{"formula": "reaction H2* + Cl* → HCl* + H* on Si-terminated NiSi2(111) precovered with 9.5 Cl per nm²", "case": "A = 1.15 nm²", "xc": "rev-vdW-DF2", "remark": "not checked against measurements; the surface itself rearranges", "surface reaction energy ΔE, each adsorbate in its own cell [eV]": 0.01}
{"formula": "CH3CH2I(ads) → CH2CH2I(ads) + H(ads) on Ir(111) at a CO precoverage of 7.8 nm⁻²", "case": "A = 1.03 nm²", "xc": "rev-vdW-DF2", "remark": "not checked against measurements; the layer rearranges into a higher form than its reference, and a lower one may exist", "surface reaction energy ΔE, each adsorbate in its own cell [eV]": 0.62}
{"formula": "Ge(001)-(2×1), bare except at the reaction site", "case": "reaction H* + Br* → HBr(g) (recombinative desorption) at neighbouring atoms of two dimers in one row (Ge-H and Sn-Br), surface supercell of 2.56 nm²", "xc": "rev-vdW-DF2//r2SCAN+rVV10", "remark": "not checked against measurements", "reaction energy ΔEr to the isolated products [eV]": 1.51}
{"formula": "amorphous LaAlO3", "case": "reaction La-O + CH3OH → La-OCH3 + H-O of one molecule with one La-O bond, at one 2.79 Å bond picked for a low transition state, with the attacked La bonded to 6 O, and the leaving O to 4 La at angles of 87°, 127° and 130° to the bond", "xc": "PBE0-D3(BJ) on r2SCAN+rVV10 geometries", "remark": "the same calculation in r2SCAN+rVV10 missed its lab check on reaction energies; a learned potential made the glass; other bonds change too; the search is unsure in glasses with a metal; the molecule falls apart with no barrier; the attacked bond doesn't fully break", "energy of the product minus that of the free molecule plus the empty glass [eV]": -1.15}
{"formula": "ZrO2 (amorphous)", "case": "reaction Zr-O + H2S → Zr-SH + H-O of one molecule with one Zr-O bond, scission of a representative 2.18 Å bond, with 7 O around the attacked zirconium and 3 Zr around the leaving oxygen, whose other bonds lie 102° and 103° from it", "xc": "r2SCAN on r2SCAN+rVV10 geometries", "remark": "the same calculation in r2SCAN+rVV10 missed its lab check on reaction energies; a learned potential made the glass; other bonds change too; the search is unsure in glasses with a metal; the attacked bond doesn't fully break", "energy of the product minus that of the free molecule plus the empty glass [eV]": 2.21}
{"formula": "surface reaction Si3H8_ads → SiH3SiHSiH3_ads + H_ads on NiSi(010) terminated by both Ni and Si atoms (axis convention b < a < c)", "xc": "rev-vdW-DF2", "remark": "not checked against measurements; an adsorbate has partly split; the surface itself rearranges", "surface reaction energy ΔE, each adsorbate in its own cell [eV]": -0.97}
{"formula": "the reaction Co(CH3NC(CH3)NCH2)* → Co* + CH3NC(CH3)NCH2* on Co/Si-terminated CoSi2(110)", "xc": "optB88-vdW//rev-vdW-DF2", "remark": "this method puts whole depositions too far uphill", "surface reaction energy ΔE, each adsorbate in its own cell [eV]": -0.71}
{"formula": "AlH(CH3)2I* → Al(CH3)2I* + H*, Al/Cu-terminated η2-CuAl(001), axes b < c < a", "xc": "rev-vdW-DF2", "remark": "this method puts whole depositions too far uphill", "surface reaction energy ΔE, each adsorbate in its own cell [eV]": -0.04}
{"formula": "As2Se3 (amorphous)", "case": "reaction Se-Se + H2 → Se-H + H-Se of one molecule with one Se-Se bond, lowest obtained in a survey of bonds of the same type", "xc": "rev-vdW-DF2 on r2SCAN+rVV10 geometries", "remark": "the same calculation in r2SCAN+rVV10 missed its lab check on reaction energies; a learned potential made the glass", "energy of the product minus that of the free molecule plus the empty glass [eV]": 0.11}
{"formula": "surface reaction NH3(ads) + I(ads) → NH2(ads) + HI(ads) on Mo(110) bearing 6.2 preadsorbed I per nm²", "case": "A = 1.12 nm²", "xc": "optB88-vdW//rev-vdW-DF2", "remark": "not checked against measurements", "surface reaction energy ΔE, each adsorbate in its own cell [eV]": 1.58}
{"formula": "CH3CHI* → CH2CHI* + H* on Pt(111)", "xc": "optB88-vdW//rev-vdW-DF2", "remark": "not checked against measurements", "surface reaction energy ΔE, each adsorbate in its own cell [eV]": 0.10}
{"formula": "the reaction AlH(CH3)2Cl* + RuCl3* → Al(CH3)2Cl* + RuHCl3* on Al/Ru-terminated RuAl(110)", "xc": "optB88-vdW//rev-vdW-DF2", "remark": "this method puts whole depositions too far uphill", "surface reaction energy ΔE, each adsorbate in its own cell [eV]": -0.76}